DFT results

Task: estimate the RPBE result for a lone Hf adatom at a square-microfaceted A step on Os(0001) (remark: the same calculation in r2SCAN+rVV10 missed its lab check on metal adatoms).
Answer: adsorption energy at the step's foot, from the free atom (negative if bound) -7.811 eV

Task: estimate the GGA-PBEsol result for a single Fe adatom at a B step (with a triangular microfacet) of Ag(111) (remark: the same calculation in r2SCAN+rVV10 missed its lab check on metal adatoms).
Answer: adsorption energy at the step's foot, from the free atom (negative if bound) -3.512 eV

Q: What does r2SCAN+rVV10 give for an adsorbed Al monomer at a type-B step (triangular microfacet) on Au(111) (remark: this method missed its lab check on metal adatoms; the adatom is metastable, as it's lower once it enters or rearranges the surface)?
A: The adsorption energy at the step's foot, from the free atom (negative if bound) is -4.475 eV.

Q: What does r2SCAN+rVV10 give for an adsorbed W monomer at a type-B step (triangular microfacet) on Ru(0001) (remark: this method missed its lab check on metal adatoms; the adatom is metastable, as it's lower once it enters or rearranges the surface; the slab's magnetism may be an artefact)?
A: The adsorption energy at the step's foot, from the free atom (negative if bound) is -7.376 eV.